Crystal; Symmetry; System; Functional; Remark; Result
a free-standing (111) film of 5 cation layers cut from cubic P-43m HfO2; -; at -3% biaxial strain, bare, held to its symmetry; r2SCAN+rVV10; not checked against measurements; "σ11 for bulk material strained to match the film (axis 1 along the 6.95 Å in-plane cell edge, tension positive) -7.73 GPa; in-plane stress perpendicular to the 6.95 Å cell edge in the bulk crystal at the same strain (tensile positive) -7.75 GPa; magnitude of the in-plane shear stress along the 6.95 Å cell edge in the bulk crystal at the same strain 0.02 GPa"
PtAl2; Fm-3m; (311) surface, outer planes as cut: Pt/Al/Al/Pt at depths of 0.0/0.4/1.3/1.8 Å; RPBE//rev-vdW-DF2; not checked against measurements; surface energy γ (at mid-range chemical potentials) 1.5 J/m2
InGaZnO4 (amorphous, quench rate = 3 K/ps); -; random atom, without defects; r2SCAN ΔSCF; "not checked against measurements; a learned potential made the glass"; "O 1s core-level shift (CLS) averaged over the 4 sites with 1 In, 1 Ga and 2 Zn as bonded neighbours, referenced to the mean O binding energy in the defect-free film 0.30 eV; avg. ΔBE(Zn 2p) (14 sites, vs. mean Zn BE of the defect-free film) 0.02 eV; minimum ΔEB(Zn 2p) over 14 sites, referenced to the mean for Zn in the defect-free film -0.59 eV; Zn 2p BE shift vs. the defect-free film's Zn mean (highest of 14 sites) 0.38 eV; 1σ of the Zn 2p CLS (N = 14 sites) 0.31 eV; mean Zn 2p core-level binding-energy shift over the 10 sites bonded to 4 O (relative to the Zn mean in the defect-free film) 0.09 eV"
HfCo2Si2; I4/mmm; r2SCAN structure; DFT-PBEsol; -; Fermi velocity averaged over the Fermi surface 4.90 ×10⁵ m/s
breakdown of CH3OH* into CH3* and OH* on an Mo(110) surface carrying a preadsorbed F layer of 10.7 atoms per nm²; -; in-plane cell area 1.12 nm²; RPBE//rev-vdW-DF2; "the layer has a lower arrangement that the search missed; counts from the reactant's rearranged layer; the top may be too high, as its layer is in a higher form than the reactant's"; "transition-state energy relative to the separately adsorbed products 2.59 eV; difference in gas-referenced transition-state energy between the covered and clean surfaces (covered − clean) 0.29 eV"
clean W(110); -; reaction Ru(EtCp)(dmpd) → Ru(dmpd)* + EtCp* (Ru(EtCp)(dmpd) = (2,4-dimethylpentadienyl)(ethylcyclopentadienyl)ruthenium), surface cell area 1.13 nm², p = 10 Pa; transition-state theory on rev-vdW-DF2//r2SCAN+rVV10; "this method missed its lab check on sticking probabilities; a higher saddle may lie on the way; crowded by its periodic images; the saddle may be that of another motion"; "log10 of the reverse rate constant in s⁻¹ at 250 °C -1.1; decadic logarithm of the reaction probability per incident molecule at 250 °C 0.0"
dissociative electron ionisation of an isolated SiFBrI2 molecule giving neutral SiBrI2, F⁺ and 2 outgoing electrons; -; -; r2SCAN-D4//ωB97X-D3(BJ); not checked against measurements; 0 K thermochemical limit for the reaction 23.58 eV
amorphous In-Ga-Zn oxide (In:Ga:Zn = 2:1:1); -; O atom (bonded to 1 In and 4 Zn at 2.00 to 2.42 Å), defect-free, quenched sample 4; r2SCAN with semicore states; "such values missed their lab check; a learned potential made the glass"; ¹⁷O NMR quadrupolar coupling parameter C_Q 1.73 MHz
cubic Cu; Fm-3m; Ag_Cu-H_i pair, 108-atom host supercell; DFT (r2SCAN); -; pair separation r(Ag–H) for the most stable structure identified 3.12 Å
Hf(NCO)3(g) dissociating to Hf(NCO)2(g) and NCO(g); -; -; ωB97M-V//ωB97X-D3(BJ); not checked against measurements; bond strength (BDE, 0 K) 5.20 eV
gas-phase dissociative electron attachment e⁻ + ZrF(NMe2) → ZrF⁻ + NMe2; -; -; r2SCAN-D4//ωB97X-D3(BJ); "not checked against measurements; a ground state's spin is unsure"; 0 K thermochemical limit for the reaction 3.00 eV
α-cristobalite SiO2 (101) with silanol number αOH = 4.9 nm⁻² (single silanols); -; "O atom (in C4H9Cl2HfO; bonded to C and Hf; accepting an H bond from O) of the adsorbed product of the step O-HfCl3* + tBuOH → O-HfCl2(OtBu)* + HCl (earlier: HfCl4 binds at O-H and loses Cl as HCl), surface concentration Γ = 0.61 nm⁻²"; HSE06 ΔSCF on r2SCAN+rVV10 geometries; "not checked against measurements; the product may have lower forms"; core-level O 1s binding-energy shift (relative to O bonded to H and C in gaseous tBuOH) -1.37 eV